Computed values

formula  system  method  remark  result
BPSG oxide with atomic ratios B/Si = 3/14 and P/Si = 2/14 (simulation cell Si28B6P4O75)  reaction B-O + HCl → B-Cl + H-O of one molecule with one B-O bond, at one 1.35 Å bond picked for a low product, with the attacked B bonded to 3 O, and the leaving O to 1 B and 1 Si at an angle of 134° to the bond, at the transition state  r2SCAN+rVV10  the glass is a bond-switching model; the attacked bond doesn't fully break  magnitude of the imaginary frequency with all other glass atoms fixed 423 cm-1; interatomic distance from the attacked B center to the leaving-group O 1.48 angstrom; B–Cl_mol distance at the attacked B 2.58 angstrom; r(Cl_mol···H_transferred) 1.96 angstrom; distance between the leaving O and the transferred H 1.03 angstrom
hydrogenated amorphous silicon carbonitride (SiCN:H) with 39% H (modelled as Si36N22C28H54)  reaction Si-CH3 + H2O → Si-OH + CH4 of one molecule with one Si-CH3 bond, at one 1.87 Å bond picked for a low transition state, with the attacked Si bonded to 2 N and 2 C, and the leaving C to 3 H and 1 Si at angles of 109°, 110° and 114° to the bond, at the transition state  r2SCAN+rVV10  the glass is a bond-switching model  magnitude of the imaginary frequency with all other glass atoms fixed 721 cm-1; interatomic distance from the attacked Si center to the leaving-group C 2.24 angstrom; Si–O_mol distance at the attacked Si 1.93 angstrom; r(O_mol···H_transferred) 1.08 angstrom; distance between the leaving C and the transferred H 1.60 angstrom